Simulation summary

crystal; space group; method; result
GdScGe; I4/mmm; r2SCAN meta-GGA; "local magnetic moment on Gd 7.32 μ_B; local magnetic moment on Sc 0.21 μ_B; local magnetic moment on Ge -0.11 μ_B"
ZrPd5Pt2; Pbam; r2SCAN meta-GGA; "number of 4d electrons per zirconium atom in filled states 2.7; centroid of the occupied Zr 4d PDOS (EF = 0) -3.30 eV; number of 4d electrons per palladium atom in filled states 9.3; centroid of the occupied Pd 4d PDOS (EF = 0) -2.73 eV; number of 5d electrons per platinum atom in filled states 9.0; centroid of the occupied Pt 5d PDOS (EF = 0) -3.05 eV"
Mg2HfO4; Fd-3m; r2SCAN meta-GGA; "electric field gradient Vzz at Mg -0.21 ×10²¹ V/m²; ηQ(Mg) 0.00; magnitude of the Mg quadrupole coupling constant 0.993 MHz; Mg NQR frequency ν_NQR (highest line) 0.298 MHz; electric field gradient Vzz at Hf 0.00 ×10²¹ V/m²; electric field gradient Vzz at O 0.53 ×10²¹ V/m²"
Sc5Co2In2Ga; P4/mbm; r2SCAN meta-GGA; magnetic moment 0.0 μB/atom